r2SCAN predicts that tetragonal Ba2 Na5 Te2 in P4/nmm (wavelength: 800, thickness: 10) has a redness a* of 51, a yellowness b* of 36, a chroma C* of 63, a share of sunlight that a flat surface absorbs of 40 %, a transmittance of daylight through a film 10 nm thick of 92 % and a width of the hyperbolic range of photon energy of 0.17 eV.
PBEsol gives orthorhombic Hf2 Lu1 Mg1 N4 in Imma (wavelength: 633, thickness: 10) a redness a* of -6, a yellowness b* of -25, a chroma C* of 26, a share of sunlight that a flat surface absorbs of 52 %, a transmittance of daylight through a film 10 nm thick of 90 % and a width of the hyperbolic range of photon energy of 0.00 eV.
PBEsol predicts that rhombohedral Na1 S4 Sc3 in R-3m (wavelength: 633, thickness: 10) has a redness a* of 6, a yellowness b* of -15, a chroma C* of 16, a share of sunlight that a flat surface absorbs of 53 %, a transmittance of daylight through a film 10 nm thick of 82 % and a width of the hyperbolic range of photon energy of 0.58 eV.
r2SCAN gives rhombohedral ordered Sr<sub>3.5</sub>Ca<sub>0.5</sub>Ta<sub>3</sub>VO<sub>12</sub> in R32 (wavelength: 555, thickness: 200) a redness a* of 26, a yellowness b* of 10, a chroma C* of 28, a share of sunlight that a flat surface absorbs of 70 %, a transmittance of daylight through a film 200 nm thick of 13 % and a width of the hyperbolic range of photon energy of 0.00 eV.
r2SCAN predicts that orthorhombic Bi7 Ga2 O11 in Aem2 (wavelength: 555, thickness: 200) has a redness a* of 1, a yellowness b* of -6, a chroma C* of 6, a share of sunlight that a flat surface absorbs of 72 %, a transmittance of daylight through a film 200 nm thick of 6 % and a width of the hyperbolic range of photon energy of 0.66 eV.
r²SCAN+D4 gives triclinic F24 Ge4 Hg9 Lu2 in P-1 (wavelength: 633, thickness: 10) a redness a* of -1, a yellowness b* of 10, a chroma C* of 10, a share of sunlight that a flat surface absorbs of 48 %, a transmittance of daylight through a film 10 nm thick of 75 % and a width of the hyperbolic range of photon energy of 1.22 eV.
PBEsol gives tetragonal Hf8 Li3 Mg1 N16 Zr4 in I4/mmm (wavelength: 633, thickness: 10) a redness a* of -8, a yellowness b* of -17, a chroma C* of 19, a share of sunlight that a flat surface absorbs of 47 %, a transmittance of daylight through a film 10 nm thick of 82 % and a width of the hyperbolic range of photon energy of 0.00 eV.
r2SCAN gives monoclinic Hf2 In8 O15 in C2/c (wavelength: 633, thickness: 10) a redness a* of -3, a yellowness b* of -5, a chroma C* of 6, a share of sunlight that a flat surface absorbs of 76 %, a transmittance of daylight through a film 10 nm thick of 91 % and a width of the hyperbolic range of photon energy of 0.00 eV.
r2SCAN predicts that monoclinic S33 Tm26 in Cm (wavelength: 633, thickness: 10) has a redness a* of 30, a yellowness b* of -9, a chroma C* of 32, a share of sunlight that a flat surface absorbs of 56 %, a transmittance of daylight through a film 10 nm thick of 90 % and a width of the hyperbolic range of photon energy of 0.14 eV.
r2SCAN gives Bi5Ga4O11 in Pmc21 (wavelength: 555, thickness: 200) a redness a* of 5, a yellowness b* of -7, a chroma C* of 9, a share of sunlight that a flat surface absorbs of 72 %, a transmittance of daylight through a film 200 nm thick of 5 % and a width of the hyperbolic range of photon energy of 0.32 eV.
r²SCAN+rVV10 predicts that orthorhombic Bi2 K3 Sn1 in Cmcm (wavelength: 1064, thickness: 10) has a redness a* of 0.00, a yellowness b* of 1, a chroma C* of 1, a share of sunlight that a flat surface absorbs of 33 %, a transmittance of daylight through a film 10 nm thick of 79 % and a width of the hyperbolic range of photon energy of 2.41 eV.
r2SCAN predicts that tetragonal Ba3 Fe1 Mo2 O9 in P4/mmm (wavelength: 555, thickness: 200) has a redness a* of -2, a yellowness b* of -22, a chroma C* of 22, a share of sunlight that a flat surface absorbs of 60 %, a transmittance of daylight through a film 200 nm thick of 33 % and a width of the hyperbolic range of photon energy of 0.25 eV.
r2SCAN gives Li16Cu5Ge5Te3 in R3m (wavelength: 633, thickness: 10) a redness a* of 29, a yellowness b* of -20, a chroma C* of 36, a share of sunlight that a flat surface absorbs of 47 %, a transmittance of daylight through a film 10 nm thick of 85 % and a width of the hyperbolic range of photon energy of 0.16 eV.